Calculated properties

DFT-PBE run on InAuTe₂(11-20) [No. 156], 6.9 Å film finished: E_vac − E_VBM = 5.07 eV
DFT-PBE run on Mo₄ZrHf [No. 216] finished: D(E) averaged from about 0.4 eV below to about 0.4 eV above EF = 0.613 states/eV per atom
r2SCAN+D3(BJ) run on Zn₂SeTe(11-20) [No. 156], 8.4 Å film finished: electron affinity (EA) = 3.37 eV
DFT (LDA) run on hexagonal gallium(III) phosphide(10-10), 13.2 Å film finished: average distance from each atom to its closest neighbor = 2.303 angstrom, geometric slab thickness excluding atomic radii = 11.39 angstrom, smallest interatomic separation = 2.232 angstrom
DFT-PBEsol run on magnesium silicon arsenide (MgSiAs₂) [No. 156] finished: bulk modulus = 54 GPa
DFT-PBE run on Co₂PtSi₆(0 0 1) [No. 71], 17.3 Å film finished: average distance from each atom to its closest neighbor = 2.327 angstrom, geometric slab thickness excluding atomic radii = 15.42 angstrom, smallest interatomic separation = 2.266 angstrom
vdW-DF run on InNi₂La₂(1 0 0) [No. 127], 7.5 Å film (remark: doubtful: it includes the strain energy of another functional's geometry) finished: γ_surf = 1.19 J/m2
DFT-r2SCAN run on ditantalum silicide (Ta₂Si) [No. 140], Si-site Sn (SnSi), 12.5% Sn finished: D(E) averaged from about 0.4 eV below to about 0.4 eV above EF = 0.560 states/eV per atom
PET-OMat-S (machine-learned potential) run on Cd₄ZnMgTe₆ [No. 8] finished: formation energy from the elements = -0.53 eV/atom
r2SCAN+rVV10 run on TiHf₃CN₃(1 1 0) [No. 99], 6.8 Å film (remark: doubtful: it includes the strain energy of another functional's geometry) finished: γ_surf = 1.91 J/m2
DFT-PBE run on NbW [Cmmm], (010) surface, 6.8 Å film finished: γ_surf = 2.76 J/m2
DFT-PBEsol run on TiSi₄C₅ [No. 160], neutral Ti-on-Si antisite defect (TiSi) (site 2 of 4), 40-atom cell finished: mean outward relaxation of the nearest neighbours around the defect = 0.093 angstrom, maximum displacement of a host atom from its unrelaxed position = 0.105 angstrom
PET-MAD-S 1.6 (machine-learned potential) run on SnGaAl₂Nb₁₂ [No. 202] finished: atomic volume = 17.8 Å3/atom
PBE+D3 run on BaCd [Pm-3m] finished: theoretical band gap = 0.00 eV
DFT-PBE run on Ti₈Li₃O₁₆ [No. 115], neutral vacant O site (VO) (site 2 of 4), 27-atom cell finished: D(E) averaged from about 0.4 eV below to about 0.4 eV above EF = 0.379 states/eV per atom
DFT-PBE run on SnSi3 [P-3m1], (10-10) surface, 14.0 Å film, hydrogen-capped finished: z_max − z_min of the non-H nuclei in the slab = 12.02 angstrom, smallest separation between two non-hydrogen atoms = 2.371 angstrom